According to r²SCAN, the (201) face of Zr₄C₃O (Cmmm) has an adsorption energy E_ads of H at the r2SCAN level of -0.02 eV.
At the the study of adsorption in the RPA (on RPBE's orbitals and r2SCAN's structures) level, the (110) face of BaCu₃O₄ (Cmmm) (sites: 1) shows an E_ads^RPA(OH) of -0.35 eV.
According to RPBE, the (100) face of Ir₆Zn₅Si (Immm) (slab: large) has a DFT (RPBE) adsorption energy for Cl* of -0.68 eV, a *OH adsorption energy ΔE from RPBE of 0.24 eV and a relative adsorption energy E_ad(Cl) − E_ad(OH) at the RPBE level of -0.92 eV.
According to r²SCAN, the (10-12) face of Ta₂SiC (P6₃/mmc) has a work function of 4.03 eV.
According to HSE06 with spin-orbit coupling, HfSi₂O₆ (C2/c) has a calculated band gap E_g of 7.43 eV.
At the HSE06 with spin-orbit coupling level, LaGeS₃ (P2₁/c) shows a calculated band gap E_g of 2.86 eV.
At the r²SCAN level, Ca₅Bi₃O (I4/mcm) shows a formation enthalpy of -1.54 eV per atom.
According to r²SCAN, the (2-10) face of Ag₄Cu₄Al₈Te₁₅Se (P1) has a surface energy per unit area of 0.35 J/m^2.
At the r2SCAN+rVV10 level, Hg2BeTe3 (Cmc21) shows a cell volume per atom of 29.8 Å^3/atom.
At the band alignment in G0W0 (on r2SCAN's bands) level, the (110) face of zinc-blende indium arsenide (F-43m) shows a G₀W₀ ionisation potential (IP) of 5.58 eV and a one-shot GW electron affinity at the most stable facet of 5.23 eV. Measurements on it find an ionisation energy of 5.31 eV (single crystal, (110) face, 2.5e+15 carriers per cm³, 300 K, photoelectric emission) and an electron affinity of 4.9 eV (single crystal, (110) face, photoelectric threshold minus gap).
According to r²SCAN, the (101) face of Fe₁₁Si₅ (I4/mmm) has a surface energy per unit area of 2.02 J/m^2.
According to r2SCAN+rVV10, Y₅Bi₃ (P6₃/mcm) has a formation enthalpy of -0.89 eV per atom.